DFT results

a-InGaZnO4 (cooling rate 3 K/ps), H atom (of a hydroxyl; nearest O at 1.004 and 1.68 Å; its O has Zn at 2.01 Å (which has 4 O), Zn at 2.03 Å (4 O), In at 2.19 Å (6 O)) at interstitial H (charge +1; as a hydroxyl; nearest metals Zn at 2.4 Å, Zn at 2.4 Å, In at 2.6 Å, Zn at 2.7 Å and In at 2.9 Å); LAK on r2SCAN geometries (remark: such values missed their lab check, which had only other elements; a learned potential made the glass); C_Q(²H): 0.182 MHz; asymmetry parameter η of the electric field gradient tensor: 0.02